Calculated properties

A Ga atom (bonded to 4 O; 3.91 Å from the defect) at an O vacancy (charge 0; the missing O was bonded to 2 In, 1 Ga and 1 Zn; nearest metals Ga at 1.5 Å, Zn at 1.8 Å, In at 2.0 Å, In at 2.5 Å and Zn at 3.3 Å) in amorphous InGaZnO4 (cooled at 3 K/ps) was studied in r2SCAN meta-GGA (remark: not checked against measurements; a learned potential made the glass; with the core hole its sign may differ), where its Ga 1s BE shift (initial state only) vs. mean Ga BE of the defect-free film equals -0.15 eV and its Ga 1s binding energy shift in the initial-state approximation, relative to the same atom without the defect equals -0.14 eV.